Simulation summary

| Formula | Symmetry | System | Functional | Remark | Result | observed |
|---|---|---|---|---|---|---|
| PdPtSi2 | Pmc2_1, no. 26 | - | PBE | - | a-axis lattice constant 3.557 angstrom; b 6.085 angstrom; unit-cell edge length c 5.624 angstrom; calculated density 9.757 g/cm^3; mean distance to the closest neighbouring atom 2.447 angstrom; shortest interatomic distance 2.428 angstrom | - |
| Se2Ta | - | atomically thin sheet | PBE | - | a-axis lattice constant 3.472 angstrom; separation of the outermost nuclei along the surface normal 3.355 angstrom | - |
| BiFe2O6Sc | R3, no. 146 | - | PBE | - | largest local spin magnetic moment μ_spin 3.720 μ_B | - |
| alpha-GeTe(11-20) slab | R3m, no. 160 | 8.5 Å slab | PBE0@PBE | - | ionization potential (IP) 5.35 eV | - |
| SnGeSi18 | Cm | - | MACE-MPA-0 (machine-learned potential) | - | B0 83 GPa | - |
| Al2Ga2InSb5 | R3m, no. 160 | - | PBE | - | lowest optical phonon frequency at Γ (imaginary shown as negative) 29.82 cm-1 | - |
| Mg2N2Sr(11-20) slab | P-3m1, no. 164 | 5.5 Å slab | LDA | - | ionization potential (IP) 3.57 eV | - |
| C2SiTi(11-20) slab | P3m1, no. 156 | 4.9 Å slab | r2SCAN | - | calculated energy band gap 0.61 eV | - |
| Li2NbO6Ta(11-20) slab | R-3, no. 148 | 7.8 Å slab | PBE | - | ionization potential (IP) 6.91 eV | - |
| NaCl-type CHf(110) slab | - | 6.5 Å slab | LDA | - | electron work function 3.62 eV | CHf (Fm-3m): work function 4 eV |
| GePd6Si2 | P3, no. 143 | Bi_{Si} (site 1 of 2), substitution level 1/6 | r2SCAN | doubtful: it includes the strain energy of another functional's geometry | ΔE_sub 1.73 eV | - |
| ordered Ge1.5Si1.5N4 | C2, no. 5 | S_{N} (site 2 of 4), substitution level 1/16 | PBEsol | - | a-axis lattice constant 9.568 angstrom; b 6.755 angstrom; unit-cell edge length c 6.674 angstrom; doped-site bond distance d_avg, averaged over the 3 nearest neighbours 2.188 angstrom; volume change per atom 5.011 % | - |